Simulation summary

Calculations on the (001) surface of LiMgFe4As4 (P4mm) (sites: 1) with RPA, on RPBE's structures yield an adsorption energy of COOH in the RPA of 0.25 eV, an adsorption energy of HCOO in the RPA of 0.55 eV and an adsorption energy of COOH less that of HCOO in the RPA of -0.30 eV.